Calculated properties

Compound, Symmetry, Method, Result
K3LuSi2O7, P63/mmc, DFT (r2SCAN), field gradient Vzz (Lu) -3.38 ×10²¹ V/m²; field gradient's asymmetry (Lu) 0.00; quadrupole coupling size (Lu) 285 MHz; highest NQR line (Lu) 61.1 MHz; field gradient Vzz (Si) 2.52 ×10²¹ V/m²; field gradient's asymmetry (Si) 0.00
C6H6CaCl2N2O, Pc, r²SCAN+rVV10, field gradient Vzz (Ca) -2.26 ×10²¹ V/m²; field gradient's asymmetry (Ca) 0.34; quadrupole coupling size (Ca) 2.23 MHz; highest NQR line (Ca) 0.472 MHz; field gradient Vzz (O) -13.8 ×10²¹ V/m²; field gradient's asymmetry (O) 0.55
SrAg2In2, I4/mmm, DFT (r2SCAN), field gradient Vzz (Sr) 2.81 ×10²¹ V/m²; field gradient's asymmetry (Sr) 0.00; quadrupole coupling size (Sr) 20.7 MHz; highest NQR line (Sr) 3.46 MHz; field gradient Vzz (Ag) -2.58 ×10²¹ V/m²; field gradient's asymmetry (Ag) 0.00
Sm3Au3Bi4, I-43d, r²SCAN+rVV10, field gradient Vzz (Bi) -44.7 ×10²¹ V/m²; field gradient's asymmetry (Bi) 0.00; quadrupole coupling size (Bi) 456 MHz; highest NQR line (Bi) 75.9 MHz
C6H7ClN2O3, P21/c, r²SCAN+rVV10, field gradient Vzz (Cl) 3.03 ×10²¹ V/m²; field gradient's asymmetry (Cl) 0.28; quadrupole coupling size (Cl) 5.99 MHz; highest NQR line (Cl) 3.03 MHz
Ca6Sn2ON, Fm-3m, DFT (r2SCAN), field gradient Vzz (Ca) -5.94 ×10²¹ V/m²; field gradient's asymmetry (Ca) 0.00; quadrupole coupling size (Ca) 5.86 MHz; highest NQR line (Ca) 1.25 MHz; field gradient Vzz (Sn) 0.00 ×10²¹ V/m²; field gradient Vzz (O) 0.00 ×10²¹ V/m²
ZrNbNi, P21/m, DFT (r2SCAN), field gradient Vzz (Zr) 5.12 ×10²¹ V/m²; field gradient's asymmetry (Zr) 0.97; quadrupole coupling size (Zr) 21.8 MHz; highest NQR line (Zr) 5.78 MHz; field gradient Vzz (Nb) 7.55 ×10²¹ V/m²; field gradient's asymmetry (Nb) 0.40
MgRu2Sn, P4/mmm, DFT (r2SCAN), field gradient Vzz (Mg) -0.47 ×10²¹ V/m²; field gradient's asymmetry (Mg) 0.00; quadrupole coupling size (Mg) 2.24 MHz; highest NQR line (Mg) 0.673 MHz; field gradient Vzz (Ru) -1.07 ×10²¹ V/m²; field gradient's asymmetry (Ru) 0.36